{"compound": "tetragonal HfO2", "method": "HSE", "calculated band-gap energy [eV]": 6.34, "expt.": "HfO2 (phase not stated): band gap 6.0 eV"}